r2SCAN+rVV10 gives Ba₄ZnBi₄ (No. 137) a Zn quadrupolar coupling constant CQ (absolute value) of 2.21 MHz, a highest Zn NQR frequency of 0.664 MHz, a bismuth electric field gradient (Vzz) of -27.9 ×10²¹ V/m², a ηQ(Bi) of 0.85, a Bi quadrupolar coupling constant CQ (absolute value) of 284 MHz and a highest Bi NQR frequency of 44.5 MHz. r2SCAN meta-GGA gives Mo₃Zn₃N (No. 227) a N quadrupolar coupling constant CQ (absolute value) of 0.115 MHz and a highest N NQR frequency of 0.086 MHz.